| Formula | Symmetry | Method | Permittivity at 633 nm (ε1) | Permittivity at 633 nm (ε2) |
|---|---|---|---|---|
| La3Rh2(CN)2N | I4/mmm, #139 | r2SCAN meta-GGA | 7.8 | 5.8 |
| BaMgSi | P4/nmm, #129 | r2SCAN meta-GGA | 16 | 20 |
| Cu2AlS3 | Cc, #9 | r2SCAN meta-GGA | 2.6 | 0.66 |
| YCu4In6 | I-42m, #121 | r2SCAN meta-GGA | -14 | 35 |
| YNi5P3 | Cmcm, #63 | r2SCAN meta-GGA | 1.5 | 19 |
| SrAu7In2Si2 | C2/m | r2SCAN meta-GGA | -10 | 21 |
| CaPdZn | P-62m | r2SCAN meta-GGA | -14 | 10 |
| EuCd2As2 | P-3m1, #164 | r²SCAN+rVV10 | 13 | 5.0 |
| VRh6Zn5 | Cmmm, #65 | r2SCAN meta-GGA | -0.19 | 29 |
| cubic Laves phase EuIr2 | - | r2SCAN meta-GGA | -12 | 40 |
| Ta5GeSi2 | I4/mcm, #140 | r2SCAN meta-GGA | 0.91 | 20 |
| β-LuAlB4 | - | r2SCAN meta-GGA | -0.15 | 11 |
| NbPt9In2 | P4/mmm | r2SCAN meta-GGA | 8.7 | 43 |
| La3Ru2Pd | P4/mmm, #123 | r2SCAN meta-GGA | 1.3 | 22 |
| Y3Rh2AgIn3 | P-62m | r2SCAN meta-GGA | -0.40 | 18 |
| FeRh3Ga2 | P4/mmm | r2SCAN meta-GGA | 9.6 | 19 |